DFT results

At the optB88-vdW level, Y on the La site (next to 3 As and 3 Se) in La8As4PSe3 [R-3m] (1/16 substitution) (remark: doubtful: it includes the strain energy of another functional's geometry) shows a substitution energy of 0.24 eV. According to MACE-MPA-0 (machine-learned potential), Y substituting for La in Mg3La3PdAu2 [P31m] (1 in 9) has a substitution energy of -0.03 eV. At the TM level, C on the S site in Hf2S (dihafnium sulfide) [P63/mmc] (1/8 substitution) (remark: doubtful: it includes the strain energy of another functional's geometry) shows a substitution energy of 2.51 eV. At the DFT-PBEsol level, Ni on the Nb site in A15 Nb3Si (1/24 substitution) shows a substitution energy of -0.07 eV. According to DFT-HSE06, Re substituting for Ta in KTaO3 [Pm-3m] (1 in 7) (remark: doubtful: it includes the strain energy of another functional's geometry) has a substitution energy of 6.26 eV. According to r2SCAN+D4, Li substituting for Na (site 2 of 2) in KNa2BiBr6 [R3] (1 in 6) has a substitution energy of 0.23 eV. At the r2SCAN+D3(BJ)-ATM level, O substituting for P (site 3 of 6) in Ga3AlP3As [Pmm2] (1 in 12) shows a substitution energy of -0.31 eV. At the r2SCAN+D3(BJ) level, Y on the Sb site in tetradymite-type Sb2SeTe2 (1/14 substitution) shows a substitution energy of -4.20 eV. According to DFT-HSE06, Sb on the Sn site in SnGe9Si2 [P-4m2] (1/4 substitution) (remark: doubtful: it includes the strain energy of another functional's geometry) has a substitution energy of 0.75 eV. At the r2SCAN+rVV10+SOC level, Cd on the In site (12-fold site) in HfCoIn5 [P4/mmm] (1/20 substitution) shows a substitution energy of -0.23 eV. According to DFT-r2SCAN, Si on the B site (next to 1 As and 3 P) in B7P2As3Sb2 [R3m] (1/28 substitution) has a substitution energy of 1.24 eV. At the DFT-HSE06 level, Li on the Cu site (site 1 of 2) in NiCu6Zn [P4/mmm] (1/24 substitution) shows a substitution energy of -0.14 eV.